Computed values

According to DFT (LDA), UMoB4 (space group Cmmm) (remark: doubtful) has a formation energy from the elements of -0.52 eV/atom.

At the DFT-PBEsol level, an oxygen-for-nitrogen substitution (site 3 of 4) in GaInN2 (space group No. 7) (substituted fraction x = 1/16) shows a substitution energy of -1.82 eV.

At the vdW-DF-cx+U+SOC level, a sheet of CoBr2 (space group P-3m1) (1 layer) shows a largest local spin magnetic moment μ_spin of 2.640 μ_B and a maximum absolute site-resolved orbital moment m_orb of 0.153 μ_B.

According to DFT-PBEsol, the Al3CuPd4 (110) surface (space group No. 123) (t_film = 8.6 Å) has an E_vac − EF of 4.79 eV.